Computed values

Fe2NpGe2 (C2/m, #12)
functional: r2SCAN
mean Bader charge (Np): 1.41 e
mean Bader charge (Fe): 0.13 e
mean Bader charge (Ge): -0.84 e

Sr2PdAu4Ga3 (P-4m2)
functional: r2SCAN
mean Bader charge (Sr): 1.45 e
mean Bader charge (Pd): -0.36 e
mean Bader charge (Au): -0.92 e
mean Bader charge (Ga): 0.38 e

Ag2Ba6As (P21/c, #14)
functional: r2SCAN
mean Bader charge (Ba): 0.89 e
mean Bader charge (Ag): -1.70 e
mean Bader charge (As): -1.95 e

RuPu3Ca4N8 (R-3m, #166)
functional: r2SCAN
mean Bader charge (Ca): 1.44 e
mean Bader charge (Pu): 1.99 e
mean Bader charge (Ru): 0.98 e
mean Bader charge (N): -1.59 e

ScSe (Cmcm, #63)
functional: r2SCAN+rVV10
mean Bader charge (Sc): 1.53 e
mean Bader charge (Se): -1.53 e

Pt5Ag3 (Amm2)
functional: r2SCAN
mean Bader charge (Pt): -0.14 e
mean Bader charge (Ag): 0.24 e

NpPtCsO6 (Imma, #74)
functional: r2SCAN
mean Bader charge (Cs): 0.91 e
mean Bader charge (Pt): 1.87 e
mean Bader charge (Np): 2.87 e
mean Bader charge (O): -0.94 e

AgMg5S6 (C2/m)
functional: r2SCAN
mean Bader charge (Ag): 0.59 e
mean Bader charge (Mg): 1.71 e
mean Bader charge (S): -1.52 e

Th2Al2Se (R-3m)
functional: r2SCAN+rVV10
mean Bader charge (Th): 1.53 e
mean Bader charge (Se): -1.45 e

LaBiRu2O7 (Imma)
functional: r2SCAN
mean Bader charge (La): 2.17 e
mean Bader charge (Bi): 1.96 e
mean Bader charge (Ru): 1.87 e
mean Bader charge (O): -1.12 e

BiLa4Te2S (P2/m, #10)
functional: r2SCAN+rVV10
mean Bader charge (La): 1.52 e
mean Bader charge (Bi): -1.63 e
mean Bader charge (Te): -1.41 e
mean Bader charge (S): -1.62 e

LaH3 (Fm-3m, #225)
functional: r2SCAN
mean Bader charge (La): 1.86 e
mean Bader charge (H): -0.62 e

Sr3Te4O11 (P-1, #2)
functional: r2SCAN
mean Bader charge (Sr): 1.68 e
mean Bader charge (Te): 2.29 e
mean Bader charge (O): -1.29 e

Cm2O2S (P-3m1, #164)
functional: r2SCAN
mean Bader charge (Cm): 2.01 e
mean Bader charge (O): -1.35 e
mean Bader charge (S): -1.33 e

In5IrY3 (P-62m, #189)
functional: r2SCAN
mean Bader charge (Y): 1.62 e
mean Bader charge (Ir): -1.80 e
mean Bader charge (In): -0.61 e

Ba6PI3Br2 (C2/m, #12)
functional: r2SCAN+rVV10
mean Bader charge (Ba): 1.18 e
mean Bader charge (P): -2.12 e
mean Bader charge (I): -0.98 e
mean Bader charge (Br): -1.02 e

Al7Cu2Sc3 (R-3m, #166)
functional: r2SCAN
mean Bader charge (Sc): 1.43 e
mean Bader charge (Cu): -2.12 e
mean Bader charge (Al): 0.00 e

ScMn6In6 (Immm)
functional: r2SCAN
mean Bader charge (Sc): 1.46 e
mean Bader charge (Mn): 0.20 e
mean Bader charge (In): -0.44 e

Y2WIr3 (P63/mmc)
functional: r2SCAN
mean Bader charge (Y): 1.68 e
mean Bader charge (W): 0.56 e
mean Bader charge (Ir): -1.31 e

Sc4ZnSe2S (P2/m, #10)
functional: r2SCAN
mean Bader charge (Zn): -1.78 e
mean Bader charge (Sc): 1.58 e
mean Bader charge (Se): -1.47 e
mean Bader charge (S): -1.59 e

CrTi3P6O24 (R3, #146)
functional: r2SCAN
mean Bader charge (Cr): 2.36 e
mean Bader charge (Ti): 2.49 e
mean Bader charge (P): 3.91 e
mean Bader charge (O): -1.39 e

CuLi2NaF6 (R3, #146)
functional: r2SCAN
mean Bader charge (Na): 0.90 e
mean Bader charge (Li): 0.92 e
mean Bader charge (Cu): 1.75 e
mean Bader charge (F): -0.75 e

Sn3ZrF10 (Cmcm, #63)
functional: r2SCAN
mean Bader charge (Zr): 2.88 e
mean Bader charge (Sn): 1.66 e
mean Bader charge (F): -0.79 e

BiTlBa (P3m1, #156)
functional: r2SCAN+rVV10
mean Bader charge (Ba): 1.26 e
mean Bader charge (Tl): -0.28 e
mean Bader charge (Bi): -0.98 e

UBr2F2 (C2/m)
functional: r2SCAN+rVV10
mean Bader charge (U): 2.55 e
mean Bader charge (Br): -0.55 e
mean Bader charge (F): -0.73 e

SiSeS (C2/m)
functional: r2SCAN+rVV10
mean Bader charge (Si): 2.49 e
mean Bader charge (Se): -1.14 e
mean Bader charge (S): -1.35 e

ZnY2Ge3 (Pnma, #62)
functional: r2SCAN
mean Bader charge (Y): 1.65 e
mean Bader charge (Zn): 0.04 e
mean Bader charge (Ge): -1.11 e

Ba3Tl4Sb4 (Immm)
functional: r2SCAN+rVV10
mean Bader charge (Ba): 1.32 e
mean Bader charge (Tl): -0.02 e
mean Bader charge (Sb): -0.96 e

Zr2HfSb2 (P4/mbm, #127)
functional: r2SCAN
mean Bader charge (Hf): 0.83 e
mean Bader charge (Zr): 1.18 e
mean Bader charge (Sb): -1.59 e

CsPdH2 (Cmcm)
functional: r2SCAN
mean Bader charge (Cs): 0.77 e
mean Bader charge (Pd): -0.15 e
mean Bader charge (H): -0.31 e

Li3BO3 (P21/c)
functional: r2SCAN
mean Bader charge (Li): 0.89 e
mean Bader charge (B): 2.40 e
mean Bader charge (O): -1.69 e

C14H26Cl4Hg2N2O4P2S2 (P-1)
functional: r2SCAN+rVV10
mean Bader charge (S): -0.78 e
mean Bader charge (Cl): -0.58 e